First-principles data

## Al3P2As (Immm)
rSCAN results
density of electronic states g(E) within roughly 0.2 eV on either side of the Fermi level: 0.289 states/eV per atom

## TiNi3AlGa (Pmm2, orthorhombic)
PBEsol results
power reflection coefficient at 589 nm: 44.27 %
refractive index at a wavelength of 589 nm: 3.225
Im(ñ) at 589 nm: 2.301
refractive index at a wavelength of 193 nm: 1.628
Im(ñ) at 193 nm: 2.497

## Pd2AuAgSn4 (P-3m1)
LDA results
density of electronic states g(E) within roughly 0.2 eV on either side of the Fermi level: 0.381 states/eV per atom

## WPt4 (I4/m), +1.2% biaxial strain in the (110) plane
r2SCAN results
cell parameter along the c axis: 3.953 angstrom
density: 20.74 g/cc
average nearest-neighbor distance: 2.745 angstrom
shortest Pt nearest-neighbour distance: 2.742 angstrom
longest Pt–X distance (X = first-shell neighbor): 2.913 angstrom
relative change in the (110) interplanar spacing: -1.284 %

## Mg4SiGeO8 (F-43m)
r2SCAN results
calculated E_g: 4.8 eV

## PtAgCuAl (Pmmm, orthorhombic), (001) plane strained biaxially by +1.6%, remaining dimensions unchanged
PBEsol results
density of electronic states g(E) within roughly 0.2 eV on either side of the Fermi level: 0.384 states/eV per atom
mean magnitude of the group velocity on the Fermi surface: 6.920 10⁵ m/s
strain energy E_s: 8.199 meV atom⁻¹
average in-plane normal stress (+ tensile, − compressive): 5.724 GPa

## CH3F2NOS (P-1), at 1 GPa
HSE06+BSE results
E_b^exc of the direct-exciton ground state: 2.916 eV
optical gap (lowest bright exciton): 4.548 eV
BSE refractive index at 589 nm: 1.640

## PtIrCu2Al2 (Fmm2, orthorhombic)
LDA results
density of electronic states g(E) within roughly 0.2 eV on either side of the Fermi level: 0.489 states/eV per atom

## LiCu4In (F-43m)
PET-OMat-S (machine-learned potential) results
lowest optical-branch frequency at the BZ center (negative for an imaginary mode): 70.64 cm^-1

## Hf5ZrSe3 (R3, rhombohedral), keeping the Hf5ZrS3 lattice
HSE06 results
calculated E_g: 0.0 eV

## Cs3SO4H (P-43m, cubic), +1% strain applied along the [111] axis
r2SCAN results
electron effective mass: 0.53 m0

## PtCoO2 delafossite, shear strain of +3.38% between the [1-100] and [0001] directions
SOGGA11 results
density of electronic states g(E) within roughly 0.2 eV on either side of the Fermi level: 0.178 states/eV per atom
mean magnitude of the group velocity on the Fermi surface: 6.203 10⁵ m/s
strain energy E_s: 2.720 meV atom⁻¹
τ_shear: 2.530 GPa

## BaPtPb3 (I4mm)
PET-OMat-S (machine-learned potential) results
lowest optical-branch frequency at the BZ center (negative for an imaginary mode): 34.10 cm^-1

## Ni2CrSe4 (P-42m, tetragonal)
PBEsol+DMFT results
calculated E_g: 0.0 eV

## C6H14N4O4Te2 (P-1, triclinic), under an applied pressure of 2 GPa
HSE06+D3(BJ) results
calculated E_g: 2.4 eV

## TiPdPt6 (C2/m, monoclinic)
EAM (force field) results
Voigt–Reuss–Hill shear modulus: 55.99 GPa
modulus of elasticity (Hill average): 156.6 GPa
Poisson's ratio ν_H in the Hill approximation: 0.398
polycrystalline P-wave velocity: 4.270 km/s
S-wave velocity of the polycrystalline material: 1.758 km/s
Debye temperature (elastic): 239.2 K

## Fr2NaLiSe2 (P-4m2), +3% uniaxial strain along [100]
r2SCAN results
calculated E_g: 2.3 eV

## ordered Co2AlSi1.5Ge0.5 (Cm, monoclinic), under an applied pressure of 15 GPa
r2SCAN results
calculated E_g: 0.0 eV

## ordered In0.5Ga0.5BAs2 (P1, triclinic), (001) plane strained biaxially by +1.5%, remaining dimensions unchanged
PBEsol results
remark: doubtful: the gap is so narrow that the bands may be crossed or inverted
calculated lowest direct band-gap energy E_dir: 0.068 eV

## LuHgSn2 (P4/nmm)
r2SCAN results
density: 10.59 g/cc
average nearest-neighbor distance: 3.102 angstrom
lattice parameter a: 4.385 angstrom
cell parameter along the c axis: 9.994 angstrom
mean bond length between the Hg site and its 12 nearest neighbours: 3.187 angstrom

## W2Ru3IrCo2 (Pmm2, orthorhombic)
r2SCAN results
mean atomic volume: 13 A^3/atom

## CsTl2NbSe4 (I-42m, tetragonal)
r2SCANh results
calculated E_g: 3.0 eV

## Nb6MoNi5 (Immm, orthorhombic)
r2SCAN results
mean atomic volume: 15 A^3/atom

## AgZnIn2 (R-3m)
r2SCAN results
mean atomic volume: 21 A^3/atom